r2SCAN+rVV10 predicts that the (0001) surface of MgPt3 [R-3m] has a surface energy of 1.70 J/m2.
r²SCAN predicts that the (001) surface of Mn3Os2Ir4 [I4/mmm] has a surface energy of 2.78 J/m2.
r²SCAN gives the (111) surface of Y5Os4Ge10 [P4/mbm] a surface energy of 1.49 J/m2.
r2SCAN+U predicts that a (011)-oriented surface of Mn<sub>3</sub>(PO<sub>4</sub>)<sub>2</sub> [P2<sub>1</sub>/c] has a surface energy of 0.54 J/m2.
r²SCAN gives the (221) surface of HgPb3 [Pm-3m] (remark: perhaps lowered by a distortion) a surface energy of 0.35 J/m2.
r²SCAN gives a (0001)-oriented surface of Ti<sub>3</sub>H [P-3m1] a surface energy of 0.83 J/m2.
r²SCAN predicts that a (010)-oriented surface of Zr<sub>7</sub>Sn<sub>16</sub>TcO<sub>47</sub>F [Cm] has a surface energy of 1.75 J/m2.
r²SCAN predicts that a (310)-oriented surface of Mn<sub>5</sub>As<sub>4</sub> [P-43m] has a surface energy of 0.77 J/m2.
r2SCAN+rVV10 gives a (201)-oriented surface of PaOI<sub>3</sub> [C2/m] a surface energy of 0.14 J/m2.
r²SCAN gives a (10-15)-oriented surface of Hf<sub>7</sub>B<sub>10</sub>N<sub>2</sub> [P-6m2] a surface energy of 2.91 J/m2.
r2SCAN+rVV10 predicts that a (100)-oriented surface of InSe [Pnnm] has a surface energy of 0.56 J/m2.
r²SCAN gives a (001)-oriented surface of MgZr<sub>3</sub>C<sub>2</sub>N<sub>2</sub> [I4/mmm] a surface energy of 1.41 J/m2.
r²SCAN predicts that the (001) surface of Co20B7 [I4] has a surface energy of 2.40 J/m2.
r²SCAN predicts that the (0001) surface of ScMo(PO4)3 [R-3] has a surface energy of 0.64 J/m2.
r²SCAN gives the (102) surface of NaBa4Cu3S4F4 [P-42m] a surface energy of 0.48 J/m2.
r²SCAN predicts that the (10-13) surface of LaCuSi [P63/mmc] has a surface energy of 1.22 J/m2.
r2SCAN+rVV10 gives a (101)-oriented surface of Th<sub>3</sub>PaC<sub>4</sub> [C2/m] a surface energy of 1.18 J/m2.
r²SCAN predicts that a (101)-oriented surface of GaIr<sub>2</sub>O<sub>6</sub> [P4<sub>2</sub>/mnm] has a surface energy of 1.93 J/m2.
r²SCAN predicts that a (100)-oriented surface of La<sub>8</sub>Ta<sub>7</sub>SiO<sub>31</sub>F [P1] has a surface energy of 0.89 J/m2.
r²SCAN gives a (20-1)-oriented surface of CuVO<sub>3</sub> [C2/m] a surface energy of 0.22 J/m2.
r²SCAN gives a (20-21)-oriented surface of CaSe [P6<sub>3</sub>/mmc] (remark: may be polar) a surface energy of 0.71 J/m2.
r2SCAN+rVV10 gives the (10-11) surface of LaCu3S3 [R-3c] a surface energy of 0.75 J/m2.
r²SCAN predicts that a (110)-oriented surface of MnScTiO<sub>4</sub> [Imma] has a surface energy of 1.17 J/m2.
r2SCAN+rVV10 predicts that a (132)-oriented surface of Hg<sub>3</sub>Te<sub>2</sub>Se [Imm2] has a surface energy of 0.27 J/m2.
r2SCAN+rVV10 gives a (100)-oriented surface of Pb<sub>11</sub>In<sub>6</sub>SnTe<sub>12</sub>I<sub>6</sub> [Cm] a surface energy of 0.22 J/m2.
r²SCAN gives a (211)-oriented surface of SrNd<sub>3</sub>Os<sub>4</sub>Si<sub>12</sub> [Imm2] a surface energy of 1.48 J/m2.
PBEsol gives a (0001)-oriented surface of La<sub>3</sub>Mg<sub>3</sub>Ni<sub>2</sub>Ga [P-62m] (non-spin-polarized) a surface energy of 1.00 J/m2.
r2SCAN+rVV10 predicts that the (213) surface of LiCu2SbS4 [I-4] (remark: may be polar) has a surface energy of 0.58 J/m2.
r²SCAN gives a (20-1)-oriented surface of Ti<sub>5</sub>O [C2/c] a surface energy of 2.33 J/m2.
r²SCAN predicts that a (001)-oriented surface of La<sub>2</sub>YScO<sub>6</sub> [P2<sub>1</sub>/c] has a surface energy of 1.13 J/m2.
r²SCAN predicts that the (110) surface of GdMoN3 [C2/c] (another cut) (remark: perhaps lowered by a distortion) has a surface energy of 1.27 J/m2.
r²SCAN predicts that a (11-1)-oriented surface of MnCoC [P2<sub>1</sub>/c] has a surface energy of 1.90 J/m2.